AgCu4Bi in F-43m, No. 216, palladium-on-copper substitution (Pd_Cu), sublattice concentration 1/16 by r2SCAN+rVV10 → DOS near EF (about ±0.4 eV) 0.278 states/eV per atom
RuS (ruthenium monosulfide), neutral sulfur-site vacancy (V_S) in a sheet, 36-site supercell by r²SCAN → DOS near EF (about ±0.4 eV) 0.496 states/eV per atom
Y2Pt4InGa in P-3m1, No. 164 by HSE → DOS near EF (about ±0.4 eV) 0.427 states/eV per atom, VRH shear modulus G 39.36 GPa, Young's modulus (Voigt–Reuss–Hill average) 107.6 GPa, elastic modulus C11 191.7 GPa, elastic modulus C12 134.0 GPa, elastic modulus C13 95.79 GPa
PbPdO2 in Imma, neutral Pd vacancy, 32-atom cell by GGA-PBEsol → DOS near EF (about ±0.4 eV) 0.356 states/eV per atom
PdNi2S4 in I41/amd by N12 → DOS near EF (about ±0.4 eV) 0.609 states/eV per atom
CePtSi in I4_1md, No. 109, arsenic-on-silicon substitution (As_Si), dopant: As, 25% by GGA-PBEsol (remark: doubtful: the average over energy may be far from the value at the Fermi level itself, and can even change the other way) → DOS near EF (about ±0.4 eV) 2.918 states/eV per atom
Sc2In4Te3S5 in Pm, No. 6 by GAM → DOS near EF (about ±0.4 eV) 0.360 states/eV per atom
PdCu4In in F-43m, No. 216, iron-on-copper substitution (Fe_Cu), sublattice concentration 1/16 by DFT-LDA → DOS near EF (about ±0.4 eV) 0.478 states/eV per atom, near-EF spin polarization -23.85 %, total spin magnetic moment of the cell 3.096 μB, maximum atom-resolved spin moment 2.603 μB
Pd3In in P6_3/mmc, No. 194 by rev-vdW-DF2 → DOS near EF (about ±0.4 eV) 0.852 states/eV per atom
CaAg6Ga4 in P-6m2, No. 187, lead-on-silver substitution (Pb_Ag) (10-fold site), sublattice concentration 1/18 by EV93 → DOS near EF (about ±0.4 eV) 0.336 states/eV per atom
L12 Pt3In in Pm-3m, No. 221, arsenic-on-indium substitution (As_In), sublattice concentration 1/8 by optB88-vdW → DOS near EF (about ±0.4 eV) 0.633 states/eV per atom
Ca2TaIr4Si3 in P-4m2, No. 115, neutral silicon-site vacancy (V_Si) (4-fold site), 30-site supercell by TM → DOS near EF (about ±0.4 eV) 0.439 states/eV per atom
Sc3Pd2Ge4 in C2/m by HISS → DOS near EF (about ±0.4 eV) 0.258 states/eV per atom
Y2ZnSb4 in P-4m2, Bi substituting for Sb (site 3 of 3), 1 in 16 by DFT-LDA → DOS near EF (about ±0.4 eV) 0.315 states/eV per atom
NiCr2S4 in I41/amd, Zn substituting for Ni, 1 in 4 by GGA-PBEsol (remark: doubtful) → DOS near EF (about ±0.4 eV) 0.465 states/eV per atom, near-EF spin polarization 61.70 %, total spin magnetic moment of the cell 18.17 μB, maximum atom-resolved spin moment 2.437 μB
Pu4BiSb3 in Pm-3m, No. 221 by BEEF-vdW → DOS near EF (about ±0.4 eV) 3.420 states/eV per atom, near-EF spin polarization 90.74 %, maximum atom-resolved spin moment 5.192 μB, mixing enthalpy with respect to Fm-3m PuBi and Fm-3m PuSb 14.48 meV per atom
niobium molybdenum rhenium selenide Nb₂MoReSe₈ in Pmm2, neutral rhenium-on-selenium antisite defect (site 2 of 4), supercell of 24 atoms by GFN1-xTB (tight binding) (remark: doubtful: it relaxed to a cell whose proportions differ from the given one's by over 8%) → DOS near EF (about ±0.4 eV) 0.607 states/eV per atom
La2PtAl3 in R-3m, No. 166, neutral lanthanum-site vacancy (V_La), 24-site supercell by HSE → DOS near EF (about ±0.4 eV) 0.487 states/eV per atom
Hf3Ta2C5 in C2/m, No. 12, neutral carbon-site vacancy (V_C) (site 2 of 3), 30-site supercell by DFT-LDA → DOS near EF (about ±0.4 eV) 0.245 states/eV per atom
TiMo2CrC4 in Pmm2, No. 25 by r²SCAN → DOS near EF (about ±0.4 eV) 0.459 states/eV per atom, near-EF spin polarization -3.87 %, maximum atom-resolved spin moment 0.355 μB
CaMg11Pd in C2/m, No. 12 by GGA-PBEsol → DOS near EF (about ±0.4 eV) 0.474 states/eV per atom
Hf3TaN4 in Pmm2, No. 25, zirconium-on-hafnium substitution (Zr_Hf) (site 2 of 3), sublattice concentration 1/12 by GGA-PBEsol → DOS near EF (about ±0.4 eV) 0.312 states/eV per atom
NbWMo2Te8 in P-6m2, No. 187 by rVV10 → DOS near EF (about ±0.4 eV) 0.344 states/eV per atom
La7Bi3N2 in I4/mmm by HISS → DOS near EF (about ±0.4 eV) 0.603 states/eV per atom